First-principles data

Q: What does r2SCAN+U give for Rb2FeF6 [C2/m, #12]?
A: The calculated Eg is 0.69 eV.

Q: What does r²SCAN give for LiYbInPb [Pmmm]?
A: The net magnetization is 0.00 Bohr magnetons per atom.

Task: estimate the GGA-PBE result for Ru2ZrSn [Fm-3m, #225].
Answer: crystal density 10.10 g cm⁻³, crystal binding energy relative to isolated atoms 6.29 eV per atom and density of states at the Fermi energy 0.05 per eV per atom

Q: What does r2SCAN+U give for AgNiAsO4 [R-3]?
A: The crystal density is 5.36 g cm⁻³.

Q: What does r²SCAN give for Co2Ni3Be [P4/mmm, #123] (remark: the magnetic order is undecided)?
A: The largest site-resolved magnetic moment is 2.02 μB, the μ0M is 0.00 T, the abs((N_↑ − N_↓)/(N_↑ + N_↓)) at EF is 0.0 % and the energy advantage of parallel spin alignment over the best alternative arrangement is -2 meV per magnetic atom.

Task: estimate the AFQMC on cohesion (with the RPA's size correction) result for Li2SrCaN2 [P-4m2, #115].
Answer: E_coh (AFQMC) 3.38 eV per atom and correlation share of E_coh 51 %

Task: estimate the r2SCAN+rVV10 result for GaIr3Se5 [P21, #4] (NM calculation).
Answer: calculated Eg 0.16 eV

Q: What does HSEsol give for wurtzite BeSe [P63mc]?
A: The ΔEf is -0.95 eV per atom.

Q: What does GGA-PBE give for Zr5CuAs3 [P63/mcm, #193]?
A: The average volume per atom is 18.4 A^3/atom.

Q: What does r²SCAN give for Na2AgHg [F-43m, #216]?
A: The ΔEf is -0.11 eV per atom.

Task: estimate the r²SCAN result for LuZrF6 [Fm-3m, #225].
Answer: net magnetization 0.00 Bohr magnetons per atom

Q: What does r²SCAN give for V2OsIr2Zn [P-4m2, #115]?
A: The largest site-resolved magnetic moment is 0.59 μB, the μ0M is 0.08 T, the abs((N_↑ − N_↓)/(N_↑ + N_↓)) at EF is 4 % and the energy advantage of parallel spin alignment over the best alternative arrangement is 0.0 meV per magnetic atom.

Task: estimate the r²SCAN result for LuAl(HF2)3F3 [R3, #146].
Answer: ΔEf -3.02 eV per atom

Task: estimate the r2SCAN+rVV10 result for CaCrSb [P4/nmm].
Answer: average volume per atom 24.5 A^3/atom

Q: What does HSE give for KLaMg7As6 [R3, #146]?
A: The calculated minimum direct band gap is 2.01 eV.

Task: estimate the GGA-PBE result for BaAuIn [Pnma, #62].
Answer: net magnetization 0.00 Bohr magnetons per atom